First-principles data

Calculations on an unsupported Ø 0.81 nm nanowire with [100] axial orientation, made of IrSi (iridium monosilicide) [Pnma] (20 atoms per repeat, as Ir10Si10) with PBEsol on rescaled r2SCAN geometries (remark: partly reconstructed from the ideal cut) yield a N(E_F) (with broadening, E_F within the gap) of 0.305 states/(eV atom).